Simulation summary

crystal  space group  system  method  remark  result
alpha-Al2O3  -  vacancy-N pair (v_O–N_O), spin magnetic moments of 0 and 1 μB in charge states +3 and +2, respectively, metastable in charge state +2  DFT (r2SCAN)  it has rearranged away from the named sites; from an extrapolated curve; such values missed their lab check  Franck–Condon energy EFC in final charge state +3, from the ground-state geometry of initial charge state +2 2.08 eV
(Al, V) co-doped monoclinic HfO2 (P21/c) with 6.25% Al and 6.25% V on the cation sites  -  cell and ions relaxed to zero stress, single Hf28Al2V2O64 SQS cell  DFT-PBEsol  not checked against measurements  energy relative to the polar o-phase (Pca2_1) -50.6 meV per formula unit
gas-phase abstraction from Pt(CH3)2(CO)2 by atomic chlorine to form Pt(CH2)(CH3)(CO)2 and HCl  -  -  transition-state theory with Eckart tunneling on ωB97M-V//ωB97X-D3(BJ)  not checked against measurements; overstated, as the saddle lies below the reactants  log10 of the reaction efficiency k/k_coll at 100 °C in the high-pressure limit 0.0; log10 of the reaction efficiency k/k_coll at 200 °C in the high-pressure limit -0.2; log10 of the reaction efficiency k/k_coll at 300 °C in the high-pressure limit -0.5; log10 of the reaction efficiency k/k_coll at 400 °C in the high-pressure limit -0.7
gallium arsenide GaAs  -  O-Mg pair (O_As–Mg_Ga), charge -2, Cs symmetry, local vibrational mode: the 2nd highest of 3, shared by the defect's O and Mg  HSE06 at r2SCAN's lattice  -  harmonic mode frequency ω (64-site supercell, Brillouin zone sampled at one point) 479 cm⁻¹
Si  -  Li-Pt pair (Li_i–Pt_Si), spin magnetic moments of 1 and 2 μB in charge states 0 and -1, respectively  hybrid DFT (HSE06)  the spin is unsure  generalized coordinate change ΔQ, charge states 0/-1 1.47 amu^½ Å; largest atomic displacement between the 0 and -1 charge states 0.09 Å
wurtzite Al0.86Sc0.14N(0001) thin-film capacitor with its top and bottom Al(111) electrodes shorted together  -  8 cation monolayers, minority cation in zigzag chains, fcc Al lattice-matched to the film, abrupt monodomain model, interface on the head side of the polarization  r2SCAN+rVV10  not checked against measurements; an electrode reconstructed  distance along the interface normal from the film's last cations to the 1st electrode layer 2.64 Å; intralayer buckling of the electrode's 1st layer 0.11 Å; net Bader charge on the half of the electrode adjacent to the interface -3.19 e/nm²; avg. Bader charge, outermost film N -2.33 e; largest outward offset of the film's N from its terminal cation layer -0.55 Å
Ge on Ta's site in amorphous Ta39Al14N47  -  mean over sites  PBEsol on r2SCAN geometries  not checked against measurements; a learned potential made the glass; sites were chosen for an easy hop of the host's atom  Eb(solute–V_Ta), neighbouring pair, positive for attraction -0.54 eV; activation barrier for a jump into an adjacent vacant Ta site 0.40 eV; Q − Q_self for the vacancy hop, with Ta as the self-diffusing atom (barrier difference less binding) -0.42 eV
one N atom on a free-standing trigonal-prismatic (1H) WS2 monolayer with one missing S in each face at the closest possible spacing  -  -  rev-vdW-DF2 on r2SCAN+rVV10 geometries  r2SCAN+rVV10 missed the one such barrier measured; bonds of the sheet break open; partly strain, at r2SCAN+rVV10's lattice constant  energy at the translocation transition state referenced to the gas-phase atom -6.21 eV; energy relative to ½ N2 at the transition state for passing through -1.09 eV; ΔETS (permeation, pristine-sheet adatom reference) -4.97 eV
CH3C(CH2)N adsorbed on Al/Cu-terminated θ-CuAl2(101)  -  -  RPBE//rev-vdW-DF2  the same calculation in rev-vdW-DF2 missed its lab check  energy of formation from CH4(g), NH3(g) and H2(g) 3.73 eV
HfZrO4  Pc  F on O's site next to Ga on Hf's site, polar orthorhombic phase, Hf and Zr in alternate (001) planes, charge -1, spin 1/2, on the O site with 2 Hf and 1 Zr at a mean 2.11 Å, about C1 symmetry, nucleus: O with 1 Ga at 2.00 Å and 2 Zr at 2.01 to 2.12 Å, 2.0 Å from the atom with the most spin  DD-PBE0 on HSE06 geometries  this charge is never the stable one  ¹⁷O hyperfine coupling (Axx + Ayy + Azz)/3 -53.1 MHz; anisotropic ¹⁷O hyperfine coupling constant b (A∥ = a + 2b) -6.10 MHz; electric quadrupole interaction constant eQV_zz/h of O-17 -2.40 MHz; ∫(ρ↑ − ρ↓) dV over the atom's Voronoi cell 0.045 electrons
CH3O adlayer on the Al-terminated Ni2Al3(10-11) surface  -  surface cell area 1.21 nm²  optB88-vdW//rev-vdW-DF2  not checked against measurements; the surface itself rearranges; may be far too high, as forms that rebuild the surface were set aside  ΔEf per adsorbate at θ = 11.6 nm⁻² (ref. CH4(g), H2O(g), H2(g)) -0.20 eV
amorphous SiO2 slab bearing 4.1 OH per square nanometer of surface  -  band of the O-H stretch of hydrogen-bonded OH bonded to Si (one mode per cell) at the reacting site before the step O-H* + O-Ru(EtCp)* → (O)2Ru* + EtCpH (earlier: Ru(EtCp)(dmpd) binds at O-H and loses dmpd as Hdmpd; dmpd = 2,4-dimethylpentadienyl), cell area 1.5 nm²  rev-vdW-DF2  one small patch, and a learned potential made the glass  average length of the bonds undergoing the stretching vibration 1.028 Å